Calculated properties

## LiSbS2 (C2/c)
DFT-PBEsol results
remark: doubtful
energy relative to the P-3m1 structure: -62.99 meV/atom

## K2HF (P4/mmm), +2% biaxial strain in the (110) plane
GW (G0W0 from PBE) results
calculated band gap: 6.83 eV

## zinc-blende WN
PET-OMat-S (machine-learned potential) results
energy relative to the WC type structure: 303.1 meV/atom

## GaB5N4P2 (Amm2, #38)
MACE-MPA-0+D3(BJ) (machine-learned potential) results
remark: doubtful: it relaxed to a cell whose proportions differ from the given one's by over 8%
lowest optical phonon at the zone centre (negative if imaginary): -132.1 cm⁻¹